{"formula": "O vacancy near the interface of SiO2 on Si3N4 (model 2)", "case": "0.6 Å from interface 1 in a-SiO₂, coordinated by 2 Si", "xc": "hybrid DFT (HSE06)", "remark": "one site in one model; one charge is only metastable; this method missed its lab check", "transition level above valence band of amorphous Si3N4 (-1/-2) [eV]": 4.65, "transition level below conduction band of amorphous Si3N4 (-1/-2) [eV]": -0.21, "transition level above valence band of amorphous SiO2 (-1/-2) [eV]": 7.39, "transition level below conduction band of amorphous SiO2 (-1/-2) [eV]": 0.08}